Computed values

Formula, Symmetry, System, Functional, Remark, Result, lab value
Ta3Nb2Au, P4/mmm, -, MS0, -, calculated band gap 0.0 eV, -
LuSb2O4Cl, "P4/mmm, #123", -, LDA (VWN), -, CBM effective mass 0.26 m₀, -
K2HgSiS3Se, Cm, -, PBEsol+D3, doubtful, reciprocal of the direction-averaged inverse hole effective mass 1.320 m₀, -
ZnPt3CaSr, "R3m, #160", external pressure of 5 GPa, PET-OMAD-S (machine-learned potential), -, cell volume per atom 18 Å3/atom, -
Nb4AlSiC2, P-6m2, -, LDA, doubtful: it includes the strain energy of another functional's geometry, E_form -0.6 eV per atom, -
Na2GeClBr3, "Immm, #71", -, PBEsol, -, reciprocal of the direction-averaged inverse hole effective mass 0.132 m₀, -
TiSTe, "P-3m1, #164", -, r2SCAN+rVV10+SOC, -, electronic DOS in a window of about ±0.2 eV centered on the Fermi energy 0.467 states/eV per atom, -
SnO2, Pmn21, -, HSE06, doubtful: it includes the strain energy of another functional's geometry, E_form -1.5 eV per atom, "SnO2 (tetragonal, P42/mnm): formation enthalpy -580.7 kJ/mol (298 K)"
PtRb2, "Fm-3m, #225", -, PET-MAD-S 1.6+D3(BJ) (machine-learned potential), -, B0 18 GPa, -
TiMo2B4, Immm, -, PET-OMAD-S (machine-learned potential), -, E_form -0.8 eV per atom, -
SnCu2MgOSe3, "Cm, #8", -, r2SCAN, -, cell volume per atom 21 Å3/atom, -
TiCr5, C2/m, -, PET-OMat-S (machine-learned potential), without LO-TO splitting, highest Γ-point phonon frequency 346 cm-1, -
BaSiS3, "C2/m, #12", -, PBEsol, -, B0 35 GPa, -
CdPSeS2, "C2/m, #12", -, PET-OMat-S+D3(BJ) (machine-learned potential), -, lowest zone-centre optic mode frequency (negative when imaginary) 15.19 cm-1, -
Ga5Mg, "P-62m, #189", -, PBEsol, -, cell length a 5.190 Å; c-axis length 4.654 Å; density 5.703 g/cm3; mean nearest-neighbour distance 2.896 Å, -
MoMg3P4, "Pmn2_1, #31", under uniaxial strain of +1% in the [100] direction, B1WC, -, calculated lowest direct band-gap energy E_dir 1.664 eV, -
Zn4PbS4Te, "R3m, #160", -, LDA, -, electronic DOS in a window of about ±0.2 eV centered on the Fermi energy 0.143 states/eV per atom, -
InZnAgTi, "P4mm, #99", -, r2SCAN, -, basal-plane resistivity scaling figure of merit (ρ0λ) 13.39 10⁻¹⁶ Ω m²; c-axis resistivity–mean free path product 18.11 10⁻¹⁶ Ω m², -
half-Heusler PtTiGe, "F-43m, #216", -, r2SCAN, -, polycrystalline longitudinal sound velocity 5.091 km/s; transverse elastic wave velocity in the polycrystal 2.604 km/s; θD from elastic constants 334.1 K, -
Ti6RhTe2, P-62m, -, r2SCAN, -, density 6.676 g/cm3; mean nearest-neighbour distance 2.677 Å; cell length a 7.292 Å; c-axis length 3.485 Å; average Rh-site bond length (6 nearest neighbors) 2.510 Å, -
V5Ta, "P-3m1, #164", -, AM05, -, electronic DOS in a window of about ±0.2 eV centered on the Fermi energy 1.597 states/eV per atom, -
ZrVGa, P4/nmm, on the lattice of ZrVSi, revTPSS, -, electronic DOS in a window of about ±0.2 eV centered on the Fermi energy 0.898 states/eV per atom, -
delafossite CuInO2, R-3m, -, PET-OMat-S (machine-learned potential), -, lowest zone-centre optic mode frequency (negative when imaginary) 126.6 cm-1, -
TiAgAl5, P4/mmm, -, SG4, -, cell volume per atom 17 Å3/atom, -